Calculated properties

| Formula | Space group | Theory | Result |
|---|---|---|---|
| rhombohedral Na2TiPoO6 | R-3, No. 148 | r²SCAN | formation energy per atom -1.9 eV/atom |
| cubic ZrGeF6 | Fm-3m, No. 225 | HSE06 | net spin moment 0.0 μ_B/atom |